Compound; Symmetry; System; Functional; Result
Ca2Pd3Bi; R-3m; Sr substituting for Ca, 25% Sr; HSE06 hybrid DFT; density of states within about 0.4 eV of the Fermi level 0.395 states/eV per atom
CdZn2SeTe2; I-4m2, #119; (100) surface, 6.4-Å-thick slab; r2SCAN+D4; surface energy 0.41 J/m²
RuIrCuAl; P4mm, #99; Pd dopant on a Cu site, 1/8 substitution; r2SCAN+SOC; density of states within about 0.4 eV of the Fermi level 0.679 states/eV per atom
In2Ga2Te3S3; Cm; -; r2SCAN+D3(BJ); "density 5.220 g/cm³; mean distance to the nearest neighbour 2.486 Å; lattice constant a 20.51 Å; lattice constant b 3.977 Å; lattice constant c 6.672 Å; β of the conventional cell 97.50 °"
Cu11Ga3; Pm, #6; Cd dopant on a Ga site (site 1 of 2), 1/6 substitution; GGA-PBEsol; density of states within about 0.4 eV of the Fermi level 0.296 states/eV per atom
Rh8Pd; I4/mmm, #139; -; r2SCAN meta-GGA; "lattice constant a 8.091 Å; lattice constant c 3.808 Å"
Y3InS; Cmcm, #63; (100) surface, 3.9-Å-thick slab; r2SCAN meta-GGA; "mean distance to the nearest neighbour 2.753 Å; distance between the film's outermost nuclei 2.718 Å; shortest distance between two atoms 2.613 Å"
dicobalt germanide; P4/nmm, #129; neutral antisite Ge on the Co sublattice (9-fold site), 24 atoms per supercell; PBEsol+DMFT; "largest lasting moment of a d shell in the paramagnet 0.464 μB; largest instantaneous moment of a d shell 1.468 μB"
ScZrRuGa; P4mm; (110) surface, 9.2 Å film; rev-vdW-DF2; density of states within about 0.2 eV of the Fermi level 0.688 states/eV per atom
Mg2CdTe3; Cc, #9; (010) surface, 13.7-Å-thick slab; HSE06 hybrid DFT; theoretical band gap 2.85 eV
Mg3Zr; P4/mmm, #123; -; HSE06 hybrid DFT; density of states within about 0.4 eV of the Fermi level 0.476 states/eV per atom
RhGe4; P3121; Al substituting for Ge (site 1 of 3), 1 in 24; HSE12s; density of states within about 0.4 eV of the Fermi level 0.209 states/eV per atom